DFT results

compound & space group & case & theory & remark & absolute Seebeck coefficient S(T = 600 K) at doping level N = 1e+18 cm⁻³ [μV K⁻¹] & absolute Seebeck coefficient S(T = 600 K) at doping level N = 1e+19 cm⁻³ [μV K⁻¹] & absolute Seebeck coefficient S(T = 600 K) at doping level N = 1e+20 cm⁻³ [μV K⁻¹] & absolute Seebeck coefficient S(T = 600 K) at doping level N = 1e+21 cm⁻³ [μV K⁻¹] \\
\hline
YAgSn & #186 & mobile electrons & r2SCAN with spin–orbit coupling & The undoped crystal's own electrons and holes change the coefficient by 10 μV/K or more up to 10²¹ per cm³ at 300 K, up to 10²¹ at 600 K and up to 10²¹ at 900 K, and the second set's often at heavier doping and lower temperature too. Those values hang on the overlap, and on giving electrons and holes the same relaxation time. r2SCAN can close a real gap. HSE06 gives these bands no gap & -26 & -26 & -27 & -29 \\
YNbPd2Sn2 & Pmn21 & electrons & r2SCAN with spin–orbit coupling & The undoped crystal's own electrons and holes change the coefficient by 10 μV/K or more up to 10¹⁹ per cm³ at 600 K and up to 10²⁰ at 900 K, and the second set's often at heavier doping and lower temperature too. Those values hang on the gap, and on giving electrons and holes the same relaxation time. HSE06 gives these bands a gap of 0.54 eV & -191 & -403 & -254 & -101 \\
NdBi2O4I & #123 & mobile holes (h⁺) & r2SCAN with spin–orbit coupling & - & 690 & 492 & 295 & 114 \\
BaCdPF & P4/nmm & holes & r2SCAN with spin–orbit coupling & - & 668 & 470 & 273 & 85 \\
PrBr3 & P63/m & holes & r2SCAN with spin–orbit coupling & - & 719 & 521 & 326 & 148 \\
strontium arsenide & #62 & mobile electrons & r2SCAN with spin–orbit coupling & - & -573 & -382 & -231 & -109 \\
YMgGa & #189 & mobile electrons & HSE06 with spin–orbit coupling & - & -22 & -23 & -25 & -39 \\
CuNbO3 & P21/c & electrons & HSE06 with spin–orbit coupling & - & -668 & -471 & -282 & -135 \\